First-principles data

## CsRbGa2As2O7 in Imm2, no. 44
r2SCAN shifted to the HSE06 gap results
refractive index at 589 nm for light polarized along a: 1.75
b-axis refractive index at 589 nm: 1.71
nc(589 nm): 1.75

## RbSrPSe4 in P21/m, no. 11
r2SCAN+rVV10 shifted to the HSE06 gap results
refractive index n for 589 nm light polarised at 45° to the c axis: 2.25
real part of the refractive index at 589 nm with the electric field 27° off the a axis: 2.34
b-axis refractive index at 589 nm: 2.34

## cesium gallium bromide Cs2GaBr5 in I4mm, no. 107
r2SCAN+rVV10 shifted to the HSE06 gap results
no(589 nm): 1.82
nc(589 nm): 1.76

## thallium calcium uranium sulfide Tl3Ca2US6 in C2/m, no. 12
r2SCAN+rVV10 shifted to the HSE06 gap results
refractive index at 589 nm for light polarized along a: 2.65
b-axis refractive index at 589 nm: 2.66
refractive index n for 589 nm light polarised normal to (001): 2.79

## La3BiS6 in R-3
r2SCAN shifted to the HSE06 gap + spin-orbit coupling results
no(589 nm): 2.83
nc(589 nm): 2.74

## calcium promethium uranium nitride Ca3Pm2UN6 in C2/m, no. 12
r2SCAN shifted to the HSE06 gap results
refractive index n for 589 nm light polarised normal to (001): 2.68
refractive index at 589 nm for light polarized along a: 2.85
b-axis refractive index at 589 nm: 2.86

## Fr3RbNa2Bi2 intermetallic in P3m1, no. 156
r2SCAN+rVV10 shifted to the HSE06 gap results
no(589 nm): 2.55
nc(589 nm): 3.00

## cesium silver plutonium bromide CsAgPuBr5 in C2/c, no. 15
r2SCAN+rVV10 shifted to the HSE06 gap results
real part of the refractive index at 589 nm with the electric field 11° off the a axis: 1.79
refractive index n for 589 nm light polarised at 30° to the c axis: 1.81
b-axis refractive index at 589 nm: 1.81